Simulation summary

Si3N4 (amorphous, 4.3 F and 4.3 NH per nm² of surface), reaction N-H* + HfCp(NMe2)3 → N-Hf(C5H5)(NMe2)2* + HNMe2 (HfCp(NMe2)3 = (cyclopentadienyl)tris(dimethylamido)hafnium), 1.16 nm² cell by r2SCAN+rVV10 (remark: this method missed its lab check on barriers; crowded by its periodic images; its edge-sharing tetrahedra may be unusually reactive; one patch of a glass that a learned potential made; other bonds change too; the slab has a lower form) -> transition-state energy (relative to the separated reactants) -0.45 eV
organosilicate glass (SiCOH) with CH2 as a quarter of its bridges (modelled as Si32C16O48H32), reaction Si-C + NH3 → Si-NH2 + H-C of one molecule with one Si-C bond, at one 1.86 Å bond picked for a low transition state, with the attacked Si bonded to 2 O and 2 C, and the leaving C to 2 H and 2 Si at angles of 105°, 106° and 126° to the bond by rev-vdW-DF2 on r2SCAN+rVV10 geometries (remark: barely checked against measurements; the glass is a bond-switching model; probably about 0.2 eV too low, to judge by coupled cluster on molecules) -> transition-state energy (relative to the free gas and the empty glass) 1.65 eV, activation barrier (from the molecule's lowest state beside the bond) 2.02 eV
bare TiN(100), reaction [C6H13S]* + MoCl5 → Cl* + [C6H13S]MoCl4 at a full inhibitor layer of hexanethiol (bound by HexSH → C6H13S* + ½ H2; 5.6 per nm²), less one molecule per cell,, 1.78 nm² cell by rev-vdW-DF2//r2SCAN+rVV10 (remark: not checked against measurements; from a constrained structure, not a true saddle; the products lie above the transition state) -> transition-state energy (relative to the separated reactants) -0.07 eV
amorphous HfO2 with 6.7 OH per nm², reaction Hf(NMe2)4 → HfC8H24N4(H)* (in which the surface's O-H bond parts, with what it took from the surface in brackets; Hf(NMe2)4 = tetrakis(dimethylamido)hafnium) at a full inhibitor layer of ethanol (bound by EtOH + OH* → C2H5O* + H2O; 5.9 per nm²), 1.19 nm² cell by r2SCAN+rVV10 (remark: not checked against measurements; one patch of a glass that a learned potential made) -> transition-state energy (relative to the separated reactants) 1.40 eV, activation barrier (from the adsorbed state) 2.24 eV, shift of the transition-state energy by the inhibitor (inhibited less uninhibited surface, each at its best site) 3.85 eV
Mo(110) (clean surface), reaction GaMe3 → C3H8Ga* + H* (by C-H scission; GaMe3 = trimethylgallium), 1.12 nm² cell by rev-vdW-DF2//r2SCAN+rVV10 (remark: r2SCAN+rVV10 missed its lab check on barriers) -> transition-state energy (relative to the separated reactants) -1.19 eV
hydrogenated amorphous silicon nitride (SiN:H) with 20% H (modelled as Si44N62H26), reaction Si-H + HF → Si-F + H2 of one molecule with one Si-H bond, mean over 3 typical bonds by r2SCAN on r2SCAN+rVV10 geometries (remark: barely checked against measurements; the glass is a bond-switching model; probably about 0.2 eV too low, to judge by coupled cluster on molecules) -> transition-state energy (relative to the free gas and the empty glass) 1.41 eV, activation barrier (from the molecule's lowest state beside the bond) 1.76 eV
a-TiO2 with a surface OH coverage of 4.1 per nm², reaction [C6H6N]* + MoCl5 → Cl* + [C6H6N]MoCl4 at a full inhibitor layer of aniline (bound by aniline + OH* → C6H6N* + H2O; 2.7 per nm²), less one molecule per cell,, 1.46 nm² cell by optB88-vdW//r2SCAN+rVV10 (remark: not checked against measurements; from a constrained structure, not a true saddle; one patch of a glass that a learned potential made; the products lie above the transition state) -> transition-state energy (relative to the separated reactants) -1.73 eV
bare C54 TiSi2(001) surface, reaction Si(nPr)(OMe)3 → C6H15O3Si* + H* (by C-H scission; Si(nPr)(OMe)3 = trimethoxy(propyl)silane), 1.57 nm² cell by r2SCAN+rVV10 (remark: this method missed its lab check on barriers; the slab has a lower form) -> transition-state energy (relative to the separated reactants) -0.92 eV
a-Al2O3 with a surface OH coverage of 7.2 per nm², reaction [C6H6N]* + W(CO)6 → [C6H6N]W(CO)5* + CO at a full inhibitor layer of aniline (bound by aniline + OH* → C6H6N* + H2O; 4.5 per nm²), less one molecule per cell,, 1.11 nm² cell by rev-vdW-DF2//r2SCAN+rVV10 (remark: not checked against measurements; one patch of a glass that a learned potential made; the slab has a lower form) -> transition-state energy (relative to the separated reactants) 1.61 eV, activation barrier (from the adsorbed state) 2.03 eV, reaction energy (from the separated reactants to the adsorbed products) 0.83 eV, reaction energy (from the separated reactants to the separated products) 0.84 eV
bare Cu(111), reaction [C2H3O2]* + AlMe2(OiPr) → Me* + [C2H3O2]AlMe(OiPr)* (AlMe2(OiPr) = isopropoxodimethylaluminium) at a full inhibitor layer of acetic acid (bound by AcOH → C2H3O2* + ½ H2; 6.7 per nm²), 1.48 nm² cell by rev-vdW-DF2//r2SCAN+rVV10 (remark: not checked against measurements; from a constrained structure, not a true saddle) -> transition-state energy (relative to the separated reactants) 0.22 eV, activation barrier (from the adsorbed state) 0.64 eV
hydroxylated monoclinic ZrO2(-111), with 4.5 bridging OH per nm², reaction O-H* + Hf(NMe2)4 → O-Hf(NMe2)3* + HNMe2 (Hf(NMe2)4 = tetrakis(dimethylamido)hafnium) at a full inhibitor layer of butanethiol (bound by BuSH + OH* → C4H9S* + H2O; 3.0 per nm²), less one molecule per cell,, 1.33 nm² cell by r2SCAN+rVV10 (remark: not checked against measurements; an unconfirmed saddle) -> transition-state energy (relative to the separated reactants) -0.83 eV, activation barrier (from the adsorbed state) 0.68 eV, shift of the transition-state energy by the inhibitor (inhibited less uninhibited surface, each at its best site) 1.64 eV
W(110) (clean surface), reaction [C5H4N]* + Hf(NEtMe)4 → NEtMe* + [C5H4N]Hf(NEtMe)3* (Hf(NEtMe)4 = tetrakis(ethylmethylamido)hafnium) at a full inhibitor layer of pyridine (bound by pyridine → C5H4N* + ½ H2; 4.7 per nm²), 1.48 nm² cell by rev-vdW-DF2//r2SCAN+rVV10 (remark: not checked against measurements; a structure isn't fully relaxed; from a constrained structure, not a true saddle) -> transition-state energy (relative to the separated reactants) 5.91 eV, activation barrier (from the adsorbed state) 6.53 eV
a-SiO2 with a surface OH coverage of 4.1 per nm², reaction O-H* + AlEt3 → O-AlEt2* + C2H6 (AlEt3 = triethylaluminium) at a full inhibitor layer of (dimethylamino)trimethylsilane (bound by SiMe3(NMe2) + H* → SiC3H9* + C2H7N; 2.8 per nm²), 1.45 nm² cell by ωB97M-V//r2SCAN+rVV10 (remark: not checked against measurements; one patch of a glass that a learned potential made; the slab has a lower form) -> transition-state energy (relative to the separated reactants) 0.87 eV, activation barrier (from the adsorbed state) 1.66 eV, shift of the transition-state energy by the inhibitor (inhibited less uninhibited surface, each at its best site) 1.74 eV, reaction energy (from the separated reactants to the adsorbed products) -2.29 eV, reaction energy (from the separated reactants to the separated products) -2.14 eV
bare NiAl(110), reaction MoO2Cl2 → MoO2Cl* + Cl*, 0.92 nm² cell by rev-vdW-DF2//r2SCAN+rVV10 (remark: r2SCAN+rVV10 missed its lab check on barriers; a higher saddle may lie on the way) -> transition-state energy (relative to the separated reactants) -2.18 eV
bare Ru(0001), reaction HfCl4 → HfCl3* + Cl* at a full inhibitor layer of pivalic acid (bound by tBuCOOH → C5H9O2* + ½ H2; 3.8 per nm²), less one molecule per cell,, 1.57 nm² cell by optB88-vdW//r2SCAN+rVV10 (remark: not checked against measurements; the inhibitors move aside, over an unknown barrier; the top may be a constrained point on the way into the layer) -> transition-state energy (relative to the separated reactants) 0.05 eV, shift of the transition-state energy by the inhibitor (inhibited less uninhibited surface, each at its best site) 2.29 eV
SrTiO3 in the amorphous state, reaction Ti-O + H2O → Ti-OH + H-O of one molecule with one Ti-O bond, at one 1.96 Å bond picked for a low product, with the attacked Ti bonded to 5 O, and the leaving O to 2 Ti and 1 Sr at angles of 103° and 121° to the bond by rev-vdW-DF2 on r2SCAN+rVV10 geometries (remark: barely checked against measurements; a learned potential made the glass; other bonds change too; probably about 0.2 eV too low, to judge by coupled cluster on molecules; the search is unsure in glasses with a metal; the attacked bond doesn't fully break) -> transition-state energy (relative to the free gas and the empty glass) 0.59 eV, activation barrier (from the molecule's lowest state beside the bond) 0.44 eV
2×1-reconstructed clean Ge(001), reaction BH3(g) → BH2* + H* (dissociative adsorption; BH2 goes to the Sn atom and H to the Ge atom) at the two atoms of one dimer (bare Ge and bare Sn), 2.56 nm² cell by RPBE//r2SCAN+rVV10 (remark: r2SCAN+rVV10 missed its lab check on barriers) -> transition-state energy (relative to the separated reactants) -0.40 eV, reverse barrier 0.19 eV
H-passivated Si(100)-2×1 with each dimer atom bonded to one H, reaction Si-H* + MoO2Cl2 → Si-(MoO2Cl2·H)*, 1.18 nm² cell by r2SCAN+rVV10 (remark: this method missed its lab check on barriers) -> transition-state energy (relative to the separated reactants) 0.25 eV
amorphous organosilicate dielectric (SiCOH) averaging 0.33 methyl groups per silicon atom (simulated as Si30C10O55H30), reaction Si-CH3 + H2O → Si-OH + CH4 of one molecule with one Si-CH3 bond, at one 1.83 Å bond picked for a low transition state, with the attacked Si bonded to 3 O and 1 C, and the leaving C to 3 H and 1 Si at angles of 110°, 111° and 112° to the bond by r2SCAN on r2SCAN+rVV10 geometries (remark: barely checked against measurements; the glass is a bond-switching model; probably about 0.2 eV too low, to judge by coupled cluster on molecules) -> transition-state energy (relative to the free gas and the empty glass) 1.57 eV, activation barrier (from the molecule's lowest state beside the bond) 1.40 eV
otherwise H-terminated diamond (111) surface, reaction C2H2(g) → C2H2* (addition to dangling bonds; one C atom bonds to each site) at two neighbouring top atoms (bare C and bare C), 0.88 nm² cell by r2SCAN+rVV10 (remark: this method missed its lab check on barriers; a spin crossing wasn't calculated; a structure isn't fully relaxed; its electronic state is in doubt) -> transition-state energy (relative to the separated reactants) -0.15 eV
amorphous Si36N22C28H54 (SiCN:H, [H] = 39 at.%), reaction Si-H + CH3OH → Si-OCH3 + H2 of one molecule with one Si-H bond, at one 1.49 Å bond picked as typical, with the attacked Si bonded to 2 H and 2 C, and the leaving H to 1 Si by r2SCAN+rVV10 (remark: barely checked against measurements; the glass is a bond-switching model; probably about 0.2 eV too low, to judge by coupled cluster on molecules) -> transition-state energy (relative to the free gas and the empty glass) 1.28 eV, activation barrier (from the molecule's lowest state beside the bond) 1.84 eV
porous organosilicate glass (SiCOH) with two methyl groups to three Si (modelled as Si27C18O45H54), reaction Si-O + H2O → Si-OH + H-O of one molecule with one Si-O bond, lowest found in a search over such bonds by r2SCAN on r2SCAN+rVV10 geometries (remark: barely checked against measurements; the glass is a bond-switching model; probably about 0.2 eV too low, to judge by coupled cluster on molecules) -> transition-state energy (relative to the free gas and the empty glass) 1.11 eV